Computed values

Calculations on an intermediate of the gas-phase oxidative addition Ni(CO)3 + H2 → NiH2(CO)3 (singlet, with both the old and the new bonds) with ωB97X-V yield a H-H distance (bond that the reaction breaks) of 0.82 Å, a H-H Mayer bond order (bond that the reaction breaks) of 0.73, a Ni-H distance (shorter bond that the reaction forms) of 1.70 Å, a Ni-H Mayer bond order (shorter bond that the reaction forms) of 0.26, a Ni-H distance (longer bond that the reaction forms) of 1.71 Å and a Ni-H Mayer bond order (longer bond that the reaction forms) of 0.25.
With ωB97X-D3(BJ), we obtain for the reactant complex of the gas-phase protolysis WH2Cp2 + CH3OH → WH(CH3O)Cp2 + H2 (singlet) a H-H distance (bond that the reaction forms) of 1.91 Å and a H-H Mayer bond order (bond that the reaction forms) of 0.02.
With ωB97X-D3(BJ), we obtain for an intermediate of the gas-phase oxidative addition Ru(C2H5)Cp(CO) + H2 → RuH2(C2H5)Cp(CO) (singlet, with both the old and the new bonds) a H-H distance (bond that the reaction breaks) of 0.98 Å, a H-H Mayer bond order (bond that the reaction breaks) of 0.45 and a Ru-H distance (bond that the reaction forms) of 1.65 Å.
With ωB97X-D3(BJ), we obtain for the gas-phase addition MoOF4 + H2 → MoH(OH)F4 a H-H distance (broken bond, in the product) of 3.47 Å, a H-H Mayer bond order (broken bond, in the product) of 0.00, a Mo-H distance (new bond in the product) of 1.64 Å, a Mo-H Mayer bond order (new bond in the product) of 0.92, a H-O distance (new bond in the product) of 0.98 Å and a H-O Mayer bond order (new bond in the product) of 0.92.
With ωB97X-D3(BJ), we obtain for the bimolecular gas-phase abstraction step H + SiH₃N(CH₃)₂ → SiH₂N(CH₃)₂ + H₂ a H-H distance (new bond in the second product) of 0.76 Å and a H-H Mayer bond order (new bond in the second product) of 1.00.
With ωB97X-D3(BJ), we obtain for the TS of the oxidative addition Pt(CH₃)₂(CO)(g) + H₂(g) → PtH₂(CH₃)₂(CO)(g) (triplet path, step 2 of 2) a H-H distance (bond that the reaction breaks) of 1.27 Å, a H-H Mayer bond order (bond that the reaction breaks) of 0.25, a Pt-H distance (shorter bond that the reaction forms) of 1.60 Å, a Pt-H Mayer bond order (shorter bond that the reaction forms) of 0.65, a Pt-H distance (longer bond that the reaction forms) of 1.63 Å and a Pt-H Mayer bond order (longer bond that the reaction forms) of 0.66.
With ωB97X-D3(BJ), we obtain for the reactant complex of the gas-phase protolysis AlH(CH3)2 + N2H4 → Al(NH2NH)(CH3)2 + H2 (singlet) a H-H distance (bond that the reaction forms) of 2.20 Å and a H-H Mayer bond order (bond that the reaction forms) of 0.03.
With ωB97X-D3(BJ), we obtain for the transition state of the gas-phase protolysis SiH2Cl2 + (CH3)2NNH2 → SiHCl2NHN(CH3)2 + H2 (singlet path) a H-H distance (forming bond) of 1.10 Å and a H-H Mayer bond order (forming bond) of 0.41.
With ωB97X-D3(BJ), we obtain for the transition state of the gas-phase protolysis GeH4 + HCOOH → GeH3OCHO + H2 (singlet path) a H-H distance (forming bond) of 0.93 Å and a H-H Mayer bond order (forming bond) of 0.54.
Calculations on the gas-phase reaction of Ru(C₆H₆) with H₂ giving the oxidative-addition product RuH₂(C₆H₆) with ωB97X-D3(BJ) yield a H-H distance (broken bond, in the product) of 1.86 Å, a H-H Mayer bond order (broken bond, in the product) of 0.03, a Ru-H distance (new bond in the product) of 1.60 Å, a Ru-H Mayer bond order (new bond in the product) of 0.90 and a Hirshfeld charge on the Ru in the product of 0.26 e.
Calculations on the transition structure for OsH(O)₃(OH) formation by gas-phase addition of H₂ to OsO₄ (singlet path) with ωB97X-D3(BJ) yield a H-H distance (breaking bond) of 1.06 Å, a H-H Mayer bond order (breaking bond) of 0.41, a Os-H distance (forming bond) of 1.94 Å, a Os-H Mayer bond order (forming bond) of 0.46, a H-O distance (forming bond) of 1.23 Å and a H-O Mayer bond order (forming bond) of 0.38.
With ωB97X-D3(BJ), we obtain for the gas-phase reaction C6H5NH2 + SiH(NH2)3 → H2 + Si(NH2)3(NHC6H5) (second reactant: a molecular model of a hydride on nitride; surface modeled: silicon nitride) a H-H distance (new bond in the first product) of 0.76 Å, a H-H Mayer bond order (new bond in the first product) of 1.00, a Si-N distance (new bond in the second product) of 1.73 Å, a Si-N Mayer bond order (new bond in the second product) of 1.07 and a Hirshfeld charge on the Si in the second product of 0.48 e.